zinc metasilicate (ZnSiO3) (R32, #155) | PBEsol | Hill-averaged shear modulus GH: 87.01 GPa | Young's modulus (Voigt–Reuss–Hill average): 231.8 GPa | elastic stiffness coefficient c11: 365.2 GPa | elastic stiffness coefficient c12: 219.4 GPa | elastic stiffness coefficient c13: 117.3 GPa
B2 CoFe (Pm-3m, #221), -1% biaxial strain in the (111) plane | mTASK | density of states within about 0.2 eV of the Fermi energy: 0.165 states/eV per atom | average vF: 11.24 10⁵ m/s | degree of spin polarisation around EF: 39.25 % | maximum atom-resolved spin moment: 3.124 μ_B [observed: unstrained CoFe (CuZn type, Pm-3m): ordered moment = 3 μB (for Fe, ordered state)]
Sr3MgIn2 (P4/mmm) | PET-OMat-S (machine-learned potential) | bulk modulus: 26 GPa
TiTeSe4 (C2/m) | rVV10 | mean atomic volume: 25.8 Å³/atom
CGe3HfSi2Ta (Cm, #8) | PBEsol | mean atomic volume: 18.0 Å³/atom
tungsten digermanide (WGe2) (I4/mmm, #139) | OFR2 | mean atomic volume: 15.0 Å³/atom
GaLuOY2 (P4/mmm, #123), at 15 GPa | HSE06 | density of states within about 0.2 eV of the Fermi energy: 0.413 states/eV per atom
MgIr2In (Fm-3m) | LDA | heat of formation: -0.27 eV per atom